When Pd diffusing interstitially in bixbyite In2O3 (Ia-3, #206) (+2 charge state, unpaired electrons: 2) is calculated with DFT (r2SCAN) (remark: The lowest form's or the saddle's largest moves, in the smaller cell and then in HSE06, add up to over 0.8 Å, so HSE06's value is less sure; If the spin changes on the way, to 0 unpaired electrons, the barrier in r2SCAN could be as low as 1.35 eV; If the spin changes on the way, to 0 unpaired electrons, the barrier in HSE06 could be as low as 1.25 eV), the energy barrier for three-dimensional migration is 1.64 eV.
When Sc vacancy hopping in Sc2Te3 (Fddd, #70) (ion charge: 3, path: the easiest) is calculated with r2SCAN+rVV10 on a learned potential's paths, the migration barrier is 1.26 eV.
We ran DFT (r2SCAN) on Ge diffusing interstitially in 4H-SiC (+2 charge state) (remark: this method missed its lab check) and found that its energy barrier for diffusion within the (0 0 1) plane is 2.06 eV.
When Ca migration by the vacancy mechanism in Ba2CaWN4 (Fddd) (charge: 2, path: the easiest) is calculated with r2SCAN on a learned potential's paths, the migration barrier is 2.65 eV.
When Co diffusing interstitially in polar orthorhombic HfO2 (+3 charge state) is calculated with hybrid DFT (HSE06) (remark: At the highest saddle the closed shell isn't the lowest electronic state; If the spin changes on the way, to 4 unpaired electrons, the barrier in r2SCAN could be as low as 2.86 eV; If the spin changes on the way, to 4 unpaired electrons, the barrier in HSE06 could be as low as 2.84 eV; If the spin changes on the way, to 2 unpaired electrons, the barrier in r2SCAN in the smaller cell could be as low as 3.11 eV; this method missed its lab check), the migration energy along the [0 0 1] direction is 3.81 eV.
We ran r2SCAN on a learned potential's paths on Ni vacancy hopping in AuNi4Sc (F-43m, #216) (path: the easiest) and found that its migration barrier is 0.92 eV.
When the Si–vacancy pair moving on the Ga sublattice in zinc-blende GaP (-2 charge state) is calculated with RPA+ on HSE06's orbitals (remark: this method missed its lab check), the migration barrier in all three dimensions is 2.59 eV.
We ran RPA+ on r2SCAN's orbitals on Br migration by the interstitial mechanism in Ga2O3 (β-phase, charge -1) (remark: In r2SCAN a form with the displaced host atom further from the guest, or the host further rearranged, lies up to 0.2 eV below the lowest compact form; this method missed its lab check) and found that its migration energy along the [0 1 0] direction is 0.74 eV.
We ran RPA+ on HSE06's orbitals on the Sn–vacancy pair moving on the Si sublattice in diamond-cubic Si (-1 charge state, unpaired electrons: 1) (remark: The program warned of gap_may_close and lost_moment; this method missed its lab check) and found that its migration barrier in all three dimensions is 1.46 eV.
We ran RPA+ on r2SCAN's orbitals on Si migration by the vacancy mechanism in ZnO (wurtzite, on Zn's site, paired with a vacancy of Zn, charge 0) (remark: this method missed its lab check) and found that its energy barrier for diffusion within the (0 0 1) plane is 2.63 eV.
When Pd diffusing interstitially in diamond-cubic C (Fd-3m, #227) (neutral) is calculated with DFT (r2SCAN), the energy barrier for three-dimensional migration is 4.06 eV.
When Zn migration by the vacancy mechanism in ZrN (Fm-3m) (rock-salt, on Zr's site, paired with a vacancy of Zr) is calculated with DFT (r2SCAN) (remark: The lowest form has the vacancy as far from the guest as the definition allows, so they may repel, and be kept together only by the definition), the energy barrier for three-dimensional migration is 3.58 eV and the max. ETS over solute jumps is 0.52 eV.